First-principles data

- non-crystalline InGaZnO4, O atom (bonded to 2 In and 1 Ga; 3.62 Å from the defect) at interstitial H (charge +1; as a hydroxyl; nearest metals Zn at 2.3 Å, Ga at 2.4 Å, Zn at 2.8 Å, In at 3.0 Å and Ga at 3.1 Å): r²SCAN (remark: such values missed their lab check; a learned potential made the glass; the structure isn't a minimum in HSE06; includes a lasting rearrangement of the glass) C_Q(¹⁷O) 3.94 MHz, electric field gradient asymmetry parameter 0.23
- detachment of C6H6 from surface-bound Ru(C6H6), with both C6H6 and Ru staying adsorbed, on Ru(10-11): r2SCAN+rVV10//rev-vdW-DF2 (remark: this method puts whole depositions too far uphill) reaction energy relative to isolated adsorbed species, without coadsorbate interactions -0.41 eV
- quartz (SiO2) (No. 154), interstitial N (N_i), net spin 0 μB at charge -1 and 1 μB at charge -2, in a metastable form at charge -1: DD-r2SCAN (remark: a lower electronic state was found; one charge is never the lowest (negative U); one vibration describes it poorly; such values missed their lab check) HR factor, q = -1, starting at the q = -2 geometry 120, ħΩ (charge -1, -1/-2 configuration coordinate) 25 meV, ħΩ (charge -2, -1/-2 configuration coordinate) 37 meV, full width at half maximum of the emission band at 0 K for hole capture at charge -2 0.73 eV
- amorphous HfO2 with 6.7 OH/nm², reaction O-H* + Ru(EtCp)2 → O-Ru(EtCp)* + EtCpH (Ru(EtCp)2 = bis(ethylcyclopentadienyl)ruthenium) at a full inhibitor layer of (dimethylamino)trimethylsilane (bound by SiMe3(NMe2) + H* → SiC3H9* + C2H7N; 2.5 per nm²), less one molecule per cell,, 1.19 nm² cell: HSE06-D3(BJ)//r2SCAN+rVV10 (remark: not checked against measurements; from a constrained structure, not a true saddle; one patch of a glass that a learned potential made) TS energy relative to separated reactants 1.46 eV, activation energy from the adsorbed state 2.71 eV, increase in TS energy caused by the inhibitor, relative to the uninhibited surface, each at its best site 0.74 eV
- Si(111), with one H on each top Si atom, etch step (*Si)SiH3 + HF(g) + H2O(g) → *SiH + H2O(g) + SiH3F(g) (HF breaking the last Si-Si back bond, with H2O as the proton's relay), 1.15 nm² cell: HSE06-D3(BJ)//r2SCAN+rVV10 (remark: not checked against measurements) co-adsorption energy of the two reactant molecules (negative if bound) -0.66 eV, ΔE_rxn with reactants and products at infinite separation -0.69 eV, reaction energy from separated reactants to adsorbed products -1.15 eV, energy change on desorption of both gaseous product molecules 0.46 eV
- Mo (No. 229), ruthenium replacing molybdenum at the pure edge (1/2)⟨111⟩ dislocation, Burgers vector 1/2⟨111⟩, line along ⟨112⟩, glide plane (110), one defect per 7.7 Å of line: GGA-PBEsol dNN(Ru) in the bulk 2.73 angstrom, Löwdin partial charge of Ru in bulk material 0.14 e
- amorphous Si3N4 with 4.3×10¹⁴ cm⁻² NH2 and 4.3×10¹⁴ cm⁻² NH, reaction N-H* + HfCl4 → N-HfCl3* + HCl at a full inhibitor layer of dichlorodimethylsilane (bound by SiMe2Cl2 + H* → SiC2H6Cl* + HCl; 2.6 per nm²), less one molecule per cell,, 1.16 nm² cell: rev-vdW-DF2//r2SCAN+rVV10 (remark: not checked against measurements; from a constrained structure, not a true saddle; its edge-sharing tetrahedra may be unusually reactive; one patch of a glass that a learned potential made; the products lie above the transition state; the slab has a lower form) TS energy relative to separated reactants -0.33 eV, increase in TS energy caused by the inhibitor, relative to the uninhibited surface, each at its best site 0.74 eV